Simulation summary

crystal; space group; theory; result
Ta2V4C3N3; P3m1; r²SCAN+SOC; atomic volume 9 Å³/atom
Mg1 O8 Y4 Zn1; F-43m; DFT-r2SCAN; "average ε_∞ 3.666; directionally averaged long-wavelength refractive index 1.915; birefringence (n_e − n_o) 0.000"